trigonal Hf₂N₄Zr₃ in P-3m1, (10-11) slab, d_slab = 10.9 Å by r²SCAN -> ⟨d_NN⟩ 2.191 Å, vertical distance between the film's topmost and bottommost nuclei 10.24 Å, shortest interatomic distance d_min 2.026 Å
orthorhombic CdHg₂S₂Se in Cmc2₁, (010) slab, d_slab = 3.6 Å by HSE06 -> ⟨d_NN⟩ 2.485 Å, vertical distance between the film's topmost and bottommost nuclei 2.061 Å, shortest interatomic distance d_min 2.460 Å
half-Heusler CuMgSb, (110) slab, d_slab = 8.7 Å by r²SCAN -> ⟨d_NN⟩ 2.604 Å, vertical distance between the film's topmost and bottommost nuclei 6.717 Å, shortest interatomic distance d_min 2.504 Å
tetragonal Mo₄NbW₂ in I4mm, (100) slab, d_slab = 7.9 Å by r²SCAN -> ⟨d_NN⟩ 2.642 Å, vertical distance between the film's topmost and bottommost nuclei 6.238 Å, shortest interatomic distance d_min 2.547 Å
hexagonal AgIn₃Pt₂Y₃ in P-62m, (10-10) slab, d_slab = 20.0 Å by r²SCAN -> ⟨d_NN⟩ 2.867 Å, vertical distance between the film's topmost and bottommost nuclei 18.50 Å, shortest interatomic distance d_min 2.804 Å
monoclinic AgPdS₄ in P2/c, (010) slab, d_slab = 3.9 Å by r²SCAN -> ⟨d_NN⟩ 2.155 Å, vertical distance between the film's topmost and bottommost nuclei 2.720 Å, shortest interatomic distance d_min 2.046 Å
monoclinic O₃SrTc in C2/m, (001) slab, d_slab = 12.3 Å by r²SCAN -> ⟨d_NN⟩ 1.989 Å, vertical distance between the film's topmost and bottommost nuclei 10.70 Å, shortest interatomic distance d_min 1.749 Å
rhombohedral In₂S₅Zn₂ in R3m, ultrathin sheet, 1 monolayer by r²SCAN+D3(BJ) -> ⟨d_NN⟩ 2.380 Å, thickness d from the bottommost to the topmost atom 12.60 Å, unit cell dimension a 3.851 Å
cubic CSc₆Si₂ in Fm-3m, (111) slab, d_slab = 20.0 Å by r²SCAN -> ⟨d_NN⟩ 2.375 Å, vertical distance between the film's topmost and bottommost nuclei 17.86 Å, shortest interatomic distance d_min 2.172 Å
CoPdZn2 in P4/mmm, (110) surface, 8.2 Å film by r²SCAN -> ⟨d_NN⟩ 2.487 Å, vertical distance between the film's topmost and bottommost nuclei 7.008 Å, shortest interatomic distance d_min 2.457 Å
tetragonal Bi₂La₂PSc₂ in I4/mmm, (100) slab, d_slab = 9.7 Å by r²SCAN -> ⟨d_NN⟩ 2.771 Å, vertical distance between the film's topmost and bottommost nuclei 7.925 Å, shortest interatomic distance d_min 2.446 Å
Sn₂YZn, (100) thin film, ~9 Å thick, outermost Sn replaced by In by GGA-PBEsol -> ⟨d_NN⟩ 2.947 Å, thickness d from the bottommost to the topmost atom 7.080 Å, d_NN between a substituted site and the rest of the film 2.991 Å